Task: estimate the DFT (r2SCAN) result for ZrPt3B (Pm-3m).
Answer: lowest optical phonon at the zone centre (negative if imaginary) -121.0 cm⁻¹

Q: What does DFT (PBEsol) give for Ti2TaMoNb2C6 (C2) (-0.5% biaxial strain in the (001) plane)?
A: The lowest optical phonon at the zone centre (negative if imaginary) is 111.2 cm⁻¹.

Task: estimate the DFT (r2SCAN) result for Na2YAuI5Br (P1).
Answer: lowest optical phonon at the zone centre (negative if imaginary) 26.67 cm⁻¹

Task: estimate the DFT (r2SCAN) result for CuAgHgSnS4 (I-4) (+2.25% biaxial strain in the (001) plane).
Answer: lowest optical phonon at the zone centre (negative if imaginary) 33.08 cm⁻¹

Q: What does PET-OMat-S (machine-learned potential) give for LiScSn2O6 (R3) (-2.4% uniaxial strain along [0001])?
A: The lowest optical phonon at the zone centre (negative if imaginary) is 157.7 cm⁻¹.

Task: estimate the PET-MAD-S 1.6 (machine-learned potential) result for calcium nitride (C2/m).
Answer: lowest optical phonon at the zone centre (negative if imaginary) 81.30 cm⁻¹

Q: What does hybrid DFT (HSE06) give for silver(I) chloride (P63mc)?
A: The lowest optical phonon at the zone centre (negative if imaginary) is 22.49 cm⁻¹.

Task: estimate the DFT (PBEsol) result for KAlSeTe (I212121) (+1.2% uniaxial strain along [010]).
Answer: lowest optical phonon at the zone centre (negative if imaginary) 39.48 cm⁻¹, mean electronic relative permittivity 5.265 and long-wavelength refractive index (mean over directions) 2.295

Q: What does DFT (r2SCAN) give for Ag2CdSnTe4 (I-42m)?
A: The lowest optical phonon at the zone centre (negative if imaginary) is 27.66 cm⁻¹.

Q: What does DFT (r2SCAN) give for Mg2STe (I-42d)?
A: The lowest optical phonon at the zone centre (negative if imaginary) is 72.72 cm⁻¹, the mean lattice thermal conductivity at 300 K is 8.791 W/(m K), the lattice thermal conductivity across the c axis at 300 K is 8.902 W/(m K), the lattice thermal conductivity along the c axis at 300 K is 8.569 W/(m K) and the mean lattice thermal conductivity at 300 K with a single isotope of each element is 9.154 W/(m K).

Q: What does hybrid DFT (HSE06) give for Ca2InSn (P4/mmm)?
A: The lowest optical phonon at the zone centre (negative if imaginary) is 42.05 cm⁻¹.

Q: What does PET-OMat-S (machine-learned potential) give for MoPtGe (P21/m)?
A: The lowest optical phonon at the zone centre (negative if imaginary) is 80.77 cm⁻¹.

Q: What does DFT (r2SCAN) give for Ag2CuPbTe4 (I-42m)?
A: The lowest optical phonon at the zone centre (negative if imaginary) is 38.17 cm⁻¹.

Q: What does DFT (PBEsol) give for CsHgBiF6 (P3)?
A: The lowest optical phonon at the zone centre (negative if imaginary) is 17.45 cm⁻¹, the mean electronic relative permittivity is 3.494, the long-wavelength refractive index (mean over directions) is 1.869 and the birefringence (extraordinary less ordinary index) is 0.102.

Q: What does DFT (r2SCAN) give for CrAu2Pd (P4/mmm)?
A: The lowest optical phonon at the zone centre (negative if imaginary) is 93.84 cm⁻¹.

Task: estimate the DFT (r2SCAN) result for Ba2SrPbPt2O6 (Cm).
Answer: lowest optical phonon at the zone centre (negative if imaginary) 29.78 cm⁻¹

Q: What does DFT (PBEsol) give for GeSe2O6 (P21/c) (-1% biaxial strain in the (100) plane)?
A: The lowest optical phonon at the zone centre (negative if imaginary) is 78.56 cm⁻¹, the mean electronic relative permittivity is 3.718 and the long-wavelength refractive index (mean over directions) is 1.928.

Q: What does DFT (r2SCAN) give for Sn4PbSe5 (I4/m) (at 2 GPa)?
A: The lowest optical phonon at the zone centre (negative if imaginary) is -32.20 cm⁻¹.

Task: estimate the DFT (PBEsol) result for lithium orthovanadate (I-42m).
Answer: lowest optical phonon at the zone centre (negative if imaginary) 234.0 cm⁻¹, mean electronic relative permittivity 3.267, long-wavelength refractive index (mean over directions) 1.808 and birefringence (extraordinary less ordinary index) -0.003

Q: What does r2SCAN+D4 give for CaLuNO (Pmma)?
A: The lowest optical phonon at the zone centre (negative if imaginary) is 61.39 cm⁻¹, the mean electronic relative permittivity is 4.683 and the long-wavelength refractive index (mean over directions) is 2.164.

Q: What does DFT (r2SCAN) give for ferroelectric orthorhombic hafnium dioxide (+2.4% shear strain between [100] and [010])?
A: The lowest optical phonon at the zone centre (negative if imaginary) is 120.1 cm⁻¹, the mean electronic relative permittivity is 4.701 and the long-wavelength refractive index (mean over directions) is 2.168.
In experiments on unstrained HfO2 (phase not stated), the electronic permittivity is 4 (refractive index squared) and the refractive index is 2.08 (at 600 nm, 298 K).

Task: estimate the hybrid DFT (HSE06) result for Sc2AlN3 (I4/mmm) (at 1.5 GPa).
Answer: lowest optical phonon at the zone centre (negative if imaginary) 83.27 cm⁻¹

Task: estimate the BEEF-vdW result for In4Sb3Bi (P-43m) (+4.5% biaxial strain in the (001) plane).
Answer: lowest optical phonon at the zone centre (negative if imaginary) 29.24 cm⁻¹

Task: estimate the DFT (r2SCAN) result for LiAg2Al3O6 (C2/m) (on the lattice of LiAg2Ga3O6).
Answer: lowest optical phonon at the zone centre (negative if imaginary) 106.6 cm⁻¹, mean electronic relative permittivity 4.194 and long-wavelength refractive index (mean over directions) 2.048